Simulation summary

With DFT (PBEsol), we obtain for a (11-20) slab of LaZnAsN (R3m, No. 160) (film thickness 5.9 Å) a density of states within about 0.2 eV of the Fermi level of 0.864 states/eV per atom.

With DFT (PBEsol), we obtain for a (110) slab of WSb2S (C2/m, No. 12) (film thickness 9.4 Å) a density of states within about 0.2 eV of the Fermi level of 0.470 states/eV per atom.